{"formula": "cubic BaO3Zr", "sg": "Pm-3m", "xc": "GGA-PBEsol", "electron effective mass m* [m_0]": 0.47}
{"formula": "Cd7SSe6", "sg": "Imm2", "xc": "PBE+D3(BJ)", "electron effective mass m* [m_0]": 0.07}
{"formula": "rock-salt SeSr", "xc": "WC", "electron effective mass m* [m_0]": 0.37}
{"formula": "Al3LuO6", "sg": "R3", "case": "biaxially strained by +2.25% in the (11-20) plane, cell otherwise fixed", "xc": "PBE+D3", "electron effective mass m* [m_0]": 0.35}